* vacuum-separated Hf0.5Zr0.5O2 (111) slab containing 5 cation planes and constructed from the non-centrosymmetric orthorhombic structure (space group Pca2_1), polar axis c, Hf and Zr in alternate planes, with 1 × (O replaced by 2 F) on each face per 45 Å² cell: r2SCAN+rVV10 (remark: not checked against measurements) mean bond length of F bound to 1 cation (at the polarization's negative face) 1.90 Å, mean Bader charge of F bound to 1 cation (at the polarization's negative face) -0.68 e, mean bond length of F bound to 2 cations (at the polarization's negative face) 2.16 Å, mean Bader charge of F bound to 2 cations (at the polarization's negative face) -0.77 e, mean bond length of O bound to 2 cations (at the polarization's negative face) 1.98 Å, mean Bader charge of O bound to 2 cations (at the polarization's negative face) -1.24 e